formula; functional; remark; log10 k_des(200 °C) in s⁻¹; log10 k_des(300 °C) in s⁻¹; log10 k_des(400 °C) in s⁻¹
AlClI₂ adsorbed on the Al-terminated NiAl(100) surface; detailed balance with unit sticking on rev-vdW-DF2; "this method missed its lab check on binding energies; some starts fell apart, so it may be short-lived"; -14.5; -9.1; -5.2
SiH3CH3 adsorbed on Si-terminated Mo5Si3(110); detailed balance with unit sticking on RPBE//rev-vdW-DF2; "the same calculation in rev-vdW-DF2 missed its lab check on binding energies; some starts fell apart, so it may be short-lived"; 11.7; 12.5; 13.0
cyclo[CH(SiH₃)CHCHCHCH](ads) on HfSi(210) (Si-terminated, axis convention b < c < a); detailed balance with unit sticking on optB88-vdW//rev-vdW-DF2; the same calculation in rev-vdW-DF2 missed its lab check on binding energies; -1.1; 2.3; 4.7
CoF₂ on the Co/Si-terminated (110) surface of CoSi₂; detailed balance with unit sticking on RPBE//rev-vdW-DF2; "the same calculation in rev-vdW-DF2 missed its lab check on binding energies; some starts fell apart, so it may be short-lived"; -0.8; 2.3; 4.5